Simulation summary

| Compound | Symmetry | Case | Functional | Remark | Result |
|---|---|---|---|---|---|
| clean Cu(100) surface | - | Sn atom (in C6H18N3Sn; bonded to 3 N, and to 2 Cu of the surface) of reacted Sn(NMe2)4 (split into C6H18N3Sn (on Cu) and C2H6N (on Cu)), coverage = 0.99/nm2 | PBEsol ΔSCF on r2SCAN+rVV10 geometries | its lab check passed, but had no case like this; its calibration, in a metal, may not carry over; other products may be lower | Sn 3d5/2 core-level binding energy relative to EF (calibrated against one experimental peak) 485.32 eV |
| hydroxylated (1̄11) surface of monoclinic HfO₂ with 2.3 terminal and 2.3 bridging OH groups per nm² | - | N atom (in C2CoNO3; bonded to O and Co) of the adsorbed product of the step Co(CO)3(NO) → Co(CO)2(NO)* + CO, coverage = 0.76/nm2 | r2SCAN on r2SCAN+rVV10 geometries | the product may have lower forms; less sure, as electrons probably drifted into a level that the hole pulls down | q_Bader(N) with the core hole (hole charge included) -0.33 e; adsorbate Bader electron gain in the core-hole state (overstates charge transfer) 0.27 |
| a-In–Ga–Zn–O with cation ratio In:Ga:Zn = 1:4:1 | - | H atom (of a hydroxyl; nearest O at 0.990 and 1.65 Å; its O has Ga at 1.97 Å (which has 5 O), Ga at 2.08 Å (5 O), Ga at 2.11 Å (5 O)) at interstitial H (charge -1; as a hydroxyl; nearest metals Ga at 2.3 Å, Ga at 2.5 Å, Ga at 2.5 Å, Ga at 2.6 Å and Ga at 2.7 Å) | HSE06 on r2SCAN geometries | such values missed their lab check, which had only other elements; a learned potential made the glass; it may ionize in a larger cell; metals trap two of the electrons, and in HSE06 such forms are almost never as stable as charge +1 | ²H quadrupole coupling C_Q (eQV_zz/h) 0.208 MHz; EFG asymmetry parameter η 0.09 |
| rearranged form of amorphous SiO2 with F | - | one impact of a neutral 25 eV Xe atom, incident along the normal, on a line that passes 0.56 Å from F 1.4 Å below the top and 0.92 Å from Si 2.3 Å below the top, slab at 0 K, at the moment of the greatest force on the projectile | r2SCAN molecular dynamics | the slab is thin for this impact; one trajectory, not a mean; a learned potential made the glass | depth of the impinging particle referenced to the topmost atom of the host (positive downwards) -0.25 Å |
| AlCl3 adsorbed on Al-terminated Al3Ta(110) precovered with 15.1 F per nm² | - | 1.4 nm² cell | rev-vdW-DF2 | the surface itself rearranges; the layer rearranges into a lower form than its reference; it may split as it lands; the search may have missed a lower arrangement of the layer; may include a further rebuilding of the surface | closest Cl(ads)–Al(surf) contact 2.25 Å; d_max(Al-Cl) within the adsorbate 2.31 Å |
| a-In–Ga–Zn–O with cation ratio In:Ga:Zn = 3:2:1 | - | O atom (neighbours Ga at 1.88 Å (which has 5 O), Zn at 1.98 Å (4 O), In at 2.12 Å (6 O), Ga at 2.22 Å (5 O)), defect-free, melt-quenched sample 4, broadened by 1 eV, energy scale aligned to the experimental peak of ZnO | r2SCAN with a full core hole | such values missed their lab check; a learned potential made the glass | oxygen K-edge XAS onset (0.25 Mb cross-section threshold) 532.49 eV; normalized first moment of the O K-edge XAS spectrum over 528–548 eV 538.99 eV; energy of the 1st of 2 peaks in the oxygen K-edge X-ray absorption spectrum 534.4 eV; O K-edge photoabsorption peak location (no. 2 of 2) 538.7 eV |
| antipolar orthorhombic (Pbca) ZrO₂ doped with 6.25 cat.% Tb, charge-compensated by oxygen vacancies on 1.56% of the O sites | - | no applied stress, one SQS realization with cell contents Zr₃₀Tb₂O₆₃ | DFT-PBEsol | not checked against measurements | ΔE relative to the polar Pca2_1 phase -6.0 meV per formula unit |
| CH₃CH₂OH* → CH₃CHOH* + H* on Cp-precovered Ru(0001) (1.9 Cp/nm²) | - | cell cross-section 1.59 nm^2 | RPBE//rev-vdW-DF2 | not checked against measurements | energy change of the surface reaction, each species adsorbed on its own 0.11 eV |
| Hf₂Si₂O₅N₂ in non-crystalline form | - | reaction Hf-N + H2 → Hf-H + H-N of one molecule with one Hf-N bond, Hf–N 2.22 Å, one bond taken as typical, target Hf linked to 3 O and 4 N, outgoing N linked to 4 Hf at 94°/112°/113° to the bond | r2SCAN+rVV10 | this method missed its lab check on reaction energies; a learned potential made the glass; other bonds change too; the search is unsure in glasses with a metal; the attacked bond doesn't fully break; includes a lasting rearrangement of the glass | ΔG_rxn (25 °C, each gas at 1 bar) 1.99 eV; ΔG_rxn (400 °C, each gas at 1 bar) 2.50 eV; ΔG_rxn (900 °C, each gas at 1 bar) 3.17 eV |
| NH₂/NH-terminated β-Si₃N₄(0001) (6.0 NH₂ nm⁻², 6.0 NH nm⁻²) | - | band of the symmetric N-H stretch of NH2 bonded to Hf (3 modes per cell) at the reacting site after the step N-HfCl(NH2)2* + NH3 → N-Hf(NH2)3* + HCl (earlier: HfCl4 binds at N-H and loses Cl as HCl, then NH3 replaces the grafted group's Cl with NH2, releasing HCl (twice)), supercell cross-section 1.5 nm² | DFT-PBEsol | not checked against measurements; the product may have lower forms; rough, from few k-points | IIR per cell (in-plane, x + y) 3.9 km/mol |
| single-layer WS₂ with an amorphous HfO₂ overlayer | - | O atom (bonded to 4 Hf at 2.02 to 2.71 Å; 2.3 Å from the defect's centre; 4.8 Å into the amorphous HfO2 from the interface) at an O vacancy (charge 0; 5.2 Å into the amorphous HfO2 from the interface) in a stack | HSE06 ΔSCF on HSE06+D3(BJ) geometries | atoms' shifts narrowly missed their lab check; one small model of the interface | O 1s binding energy shift relative to the average inside the defect-free amorphous HfO₂ 0.35 eV |
| MoSi₂ thermal ALD using Mo(C₆H₆)₂ as the first precursor and SiH₃N(CH₃)₂ as the second, on the Mo/Si-terminated tetragonal MoSi₂(110) substrate | - | doses: 10 Pa for 2 s then 100 Pa for 10 s, with 5 s purges | a mean-field microkinetic model on rev-vdW-DF2 (worse than guessing on published processes) | this model missed its lab check; the model has no sink for the precursor's carbon, so any that stays limits growth; no growth of MoSi2, with solid SiC favoured; that may be false, as this functional puts deposition too far uphill | net Mo GPC at 100 °C 0.00 atoms/nm²; net Si GPC at 100 °C 0.00 atoms/nm² |
| Al₇BN₈ | Cm | K_B center, ordered alloy | DFT-HSE06 | not converged with the cell's size | E_ZPL (electron capture, initial charge -1) 3.64 eV; reorganization energy for electron capture by the q = -1 defect 0.90 eV; mean energy of the phonons coupled to electron capture by a center of charge -1 80 meV; lower bound on the electron–phonon coupling strength (Huang–Rhys S) for electron capture at defect charge -1 11.3; classical CC-diagram barrier to nonradiative electron trapping by a defect of charge -1 2.08 eV; luminescence peak if a centre of charge -1 captures an electron radiatively 2.74 eV |
| hydroxyl-terminated α-Al₂O₃(0001) (15.3 μ-OH/nm²) | - | band of the antisymmetric C-H stretch of CH3 bonded to N (the higher in wavenumber of 2 such; 2 modes per cell) at the reacting site before the step O-H* + O-SiMe2(NMe2)* → (O)2SiMe2* + HNMe2 (earlier: SiMe2(NMe2)2 binds at O-H and loses NMe2 as HNMe2), supercell cross-section 1.4 nm² | r2SCAN+rVV10 | not checked against measurements | infrared intensity I⊥ (per cell, field perpendicular to the surface plane) 0.7 km/mol |
| the gas-phase dissociative ionization e⁻ + Zr(NH2)2(NMe2) → Zr(NH2)2 + NMe2⁺ (rearranged) + 2 e⁻ | - | - | PBE0-D3(BJ)//ωB97X-D3(BJ) | not checked against measurements; a ground state's spin is unsure | 0 K thermochemical limit for the reaction 9.84 eV |
| amorphous Ga-Zn-O with Ga:Zn = 5:1 | - | O atom (bonded to 3 Ga; 2.70 Å from the defect) at interstitial H (charge -1; as a hydroxyl; nearest metals Ga at 2.3 Å, Ga at 2.4 Å, Ga at 2.6 Å, Zn at 2.7 Å and Ga at 3.1 Å) | HSE06 on r2SCAN geometries | such values missed their lab check; a learned potential made the glass; metals trap two of the electrons | C_Q(¹⁷O) 6.59 MHz |